Computed values

Ti3Ni2IrGa3 (P-62m) by DFT (r2SCAN) → Bader partial charge averaged over Ti sites 1.36 e, Bader partial charge averaged over Ni sites -1.08 e, Bader partial charge averaged over Ir sites -1.46 e, Bader partial charge averaged over Ga sites -0.16 e
Sr3Fe2Cu2As4 (P2/c) by DFT (r2SCAN) → Bader partial charge averaged over Sr sites 1.41 e, Bader partial charge averaged over Fe sites 0.60 e, Bader partial charge averaged over Cu sites -0.14 e, Bader partial charge averaged over As sites -1.29 e
tetragonal HfNi7As2 (I4/mmm) by DFT (r2SCAN) → Bader partial charge averaged over Hf sites 1.61 e, Bader partial charge averaged over Ni sites -0.15 e, Bader partial charge averaged over As sites -0.29 e
trigonal YScCu2Si2 (P-3m1) by DFT (r2SCAN) → Bader partial charge averaged over Y sites 1.72 e, Bader partial charge averaged over Sc sites 1.60 e, Bader partial charge averaged over Cu sites -0.63 e, Bader partial charge averaged over Si sites -1.02 e
monoclinic Sr2EuMoO6 (P2_1/c) by DFT (r2SCAN) → Bader partial charge averaged over Sr sites 1.62 e, Bader partial charge averaged over Eu sites 1.81 e, Bader partial charge averaged over Mo sites 2.75 e, Bader partial charge averaged over O sites -1.30 e
Ca2Ru2C3 (P21/c) by DFT (r2SCAN) → Bader partial charge averaged over Ca sites 1.37 e, Bader partial charge averaged over Ru sites 0.34 e, Bader partial charge averaged over C sites -1.14 e
monoclinic LaIrGa2 (P2_1/m) by DFT (r2SCAN) → Bader partial charge averaged over La sites 1.48 e, Bader partial charge averaged over Ir sites -1.56 e, Bader partial charge averaged over Ga sites 0.04 e
trigonal LaScNi2P2 (P-3m1) by DFT (r2SCAN) → Bader partial charge averaged over La sites 1.51 e, Bader partial charge averaged over Sc sites 1.66 e, Bader partial charge averaged over Ni sites -0.36 e, Bader partial charge averaged over P sites -1.23 e